Q: What does r2SCAN-L give for tetragonal PdZr$_2$Sb$_3$ [P$\bar{4}$m2, No. 115] (remark: doubtful: it includes the strain energy of another functional's geometry)?
A: The formation enthalpy is -0.62 eV per atom.

Task: estimate the LDA+U result for cubic Co$_4$MnGd [F$\bar{4}$3m, No. 216] (remark: not the ground state).
Answer: mean density of states in a window of roughly ±0.2 eV centred on E$_F$ 1.464 states/eV per atom, spin polarization around the Fermi energy -28.76 % and largest atomic spin magnetic moment 6.868 Bohr magnetons